Simulation summary

CH<sub>3</sub>O-precovered (7.9 nm⁻²), Si-terminated TaSi<sub>2</sub>(10-12) with adsorbed SiH<sub>2</sub>I<sub>2</sub>, surface cell area 1.53 nm² / rev-vdW-DF2 (remark: the surface itself rearranges; the layer rearranges into a lower form than its reference; an adsorbed state may be short-lived; it may split as it lands; the layer has a lower arrangement that the search missed; the search may have missed a lower arrangement of the layer; may include a further rebuilding of the surface) / net Bader charge of the adsorbate: 0.03 e / work-function difference between the surface with and without the adsorbate: -0.01 eV / highest-frequency harmonic mode of the adsorbate: 2190 cm^-1
N<sub>2</sub>H<sub>4</sub>(ad) on a Ru(10-15) slab preloaded with 1.8 C5H4Et groups per nm², surface cell area 1.69 nm² / rev-vdW-DF2 / net Bader charge of the adsorbate: 0.11 e / work-function difference between the surface with and without the adsorbate: -0.41 eV / highest-frequency harmonic mode of the adsorbate: 3402 cm^-1